First-principles data

Within hybrid DFT (HSE06), SrB2PbO6 [R-3] (-1.5% biaxial strain in the (0001) plane) is found to have a lattice parameter a of 4.948 Å, a lattice parameter c of 17.64 Å, a crystal density of 5.493 g/cc, an average distance from each atom to its closest neighbor of 1.564 Å, a shortest O–neighbor distance in the first coordination shell of 1.372 Å and a maximum distance from O to its first-shell neighbors of 1.372 Å.